Simulation summary

Formula	Symmetry	Case	Theory	Result
tetragonal NbFeZn₂	P4/mmm, No. 123	(110) surface plane, 5.8 Å slab	DFT-PBEsol	mean nearest-neighbor separation 2.558 angstrom; slab thickness d between the centres of the outermost atoms 3.901 angstrom; separation of the closest pair of atoms 2.430 angstrom
tetragonal Ga₃SbS₄	I4/mmm, No. 139	(100) surface plane, 13.5 Å slab	DFT-PBEsol	mean nearest-neighbor separation 2.580 angstrom; slab thickness d between the centres of the outermost atoms 10.92 angstrom; separation of the closest pair of atoms 2.527 angstrom
GaP	-	(110) surface plane, 11.7 Å slab	DFT-PBE	mean nearest-neighbor separation 2.363 angstrom; slab thickness d between the centres of the outermost atoms 10.15 angstrom; separation of the closest pair of atoms 2.344 angstrom
tetragonal LaSbTe	P4/nmm, No. 129	(100) surface plane, 6.5 Å slab	DFT-PBEsol	mean nearest-neighbor separation 3.109 angstrom; slab thickness d between the centres of the outermost atoms 4.397 angstrom; separation of the closest pair of atoms 3.049 angstrom
Te-I	-	(0001) surface plane, 10.0 Å slab	DFT (LDA)	mean nearest-neighbor separation 2.793 angstrom; slab thickness d between the centres of the outermost atoms 7.206 angstrom; separation of the closest pair of atoms 2.721 angstrom
NiAs-type CrTe	-	(101̄0) surface plane, 10.5 Å slab	DFT-PBEsol	mean nearest-neighbor separation 2.772 angstrom; slab thickness d between the centres of the outermost atoms 9.411 angstrom; separation of the closest pair of atoms 2.760 angstrom
monoclinic InTe	C2/m, No. 12	(010) surface plane, 8.9 Å slab	DFT-PBEsol	mean nearest-neighbor separation 2.828 angstrom; slab thickness d between the centres of the outermost atoms 9.830 angstrom; separation of the closest pair of atoms 2.804 angstrom
monoclinic HfSnS₄	C2/m, No. 12	two-dimensional crystal, layer count 2	rev-vdW-DF2	mean nearest-neighbor separation 2.555 angstrom; geometric thickness (center to center of the outermost atoms) 8.843 angstrom; average interlayer distance d 5.899 angstrom
tetragonal Hf₃C₂N	I4/mmm, No. 139	(110) surface plane, 6.9 Å slab	DFT-PBEsol	mean nearest-neighbor separation 2.227 angstrom; slab thickness d between the centres of the outermost atoms 4.645 angstrom; separation of the closest pair of atoms 2.153 angstrom
tetragonal RhNiAs	P4/nmm, No. 129	(001) surface plane, 12.2 Å slab	DFT-PBEsol	mean nearest-neighbor separation 2.396 angstrom; slab thickness d between the centres of the outermost atoms 10.18 angstrom; separation of the closest pair of atoms 2.350 angstrom
beta-GaSe	P6₃/mmc, No. 194	two-dimensional crystal, layer count 2	PBE+D3(BJ)	mean nearest-neighbor separation 2.460 angstrom; geometric thickness (center to center of the outermost atoms) 12.79 angstrom; average interlayer distance d 7.986 angstrom
WMoSi₄	-	film, in (100) orientation,, ~8 Å thick ({001} of the parent tetragonal lattice), outermost Si replaced by As	DFT-PBE	mean nearest-neighbor separation 2.628 angstrom; geometric thickness (center to center of the outermost atoms) 6.843 angstrom; minimum distance d_min from a substitution site to any atom in the rest of the slab 2.697 angstrom
Cd2SSe	R3m	(11-20) surface, 6.3 Å film	DFT-PBEsol	mean nearest-neighbor separation 2.500 angstrom; slab thickness d between the centres of the outermost atoms 4.665 angstrom; separation of the closest pair of atoms 2.447 angstrom
wurtzite AlN	P63mc	(10-10) surface, 10.8 Å film	DFT-PBEsol	mean nearest-neighbor separation 1.845 angstrom; slab thickness d between the centres of the outermost atoms 8.938 angstrom; separation of the closest pair of atoms 1.775 angstrom
Y2ScGaN4	Cm	(010) surface, 4.9 Å film	DFT-PBEsol	mean nearest-neighbor separation 2.090 angstrom; slab thickness d between the centres of the outermost atoms 3.267 angstrom; separation of the closest pair of atoms 1.916 angstrom
orthorhombic W₂Si₃Ge	Amm2, No. 38	(010) surface plane, 9.1 Å slab	DFT-r2SCAN	mean nearest-neighbor separation 2.521 angstrom; slab thickness d between the centres of the outermost atoms 7.405 angstrom; separation of the closest pair of atoms 2.466 angstrom
tetragonal In₃Ga₂	I4/mmm, No. 139	(100) surface plane, 5.1 Å slab	DFT-PBE	mean nearest-neighbor separation 3.017 angstrom; slab thickness d between the centres of the outermost atoms 3.538 angstrom; separation of the closest pair of atoms 2.754 angstrom
trigonal YScInN₃	P3m1, No. 156	(112̄0) surface plane, 6.7 Å slab	DFT-PBE	mean nearest-neighbor separation 2.151 angstrom; slab thickness d between the centres of the outermost atoms 5.147 angstrom; separation of the closest pair of atoms 2.058 angstrom
orthorhombic InAlP₂	Pmc2₁, No. 26	(010) surface plane, 20.8 Å slab	DFT-PBEsol	mean nearest-neighbor separation 2.410 angstrom; slab thickness d between the centres of the outermost atoms 18.78 angstrom; separation of the closest pair of atoms 2.362 angstrom
E-phase TiNiSi	-	(010) surface plane, 3.6 Å slab	DFT-PBEsol	mean nearest-neighbor separation 2.328 angstrom; slab thickness d between the centres of the outermost atoms 2.186 angstrom; separation of the closest pair of atoms 2.320 angstrom
GaSb	-	(110) surface plane, 17.1 Å slab	DFT (LDA)	mean nearest-neighbor separation 2.611 angstrom; slab thickness d between the centres of the outermost atoms 15.50 angstrom; separation of the closest pair of atoms 2.592 angstrom
AgAu	-	film, in (101) orientation,, thickness ≈ 10 Å, indexed as {111} in the underlying cubic cell, Cu substituted for the outermost Ag	DFT-PBE	mean nearest-neighbor separation 2.723 angstrom; geometric thickness (center to center of the outermost atoms) 7.028 angstrom; minimum distance d_min from a substitution site to any atom in the rest of the slab 2.678 angstrom
tetragonal zircon BiVO4	I41/amd	(110) surface, 10.3 Å film	DFT-PBEsol	mean nearest-neighbor separation 1.807 angstrom; slab thickness d between the centres of the outermost atoms 9.657 angstrom; separation of the closest pair of atoms 1.666 angstrom
rhombohedral Hf₃TiC₄	R3̄m, No. 166	(112̄0) surface plane, 8.0 Å slab	DFT (LDA)	mean nearest-neighbor separation 2.165 angstrom; slab thickness d between the centres of the outermost atoms 6.373 angstrom; separation of the closest pair of atoms 2.034 angstrom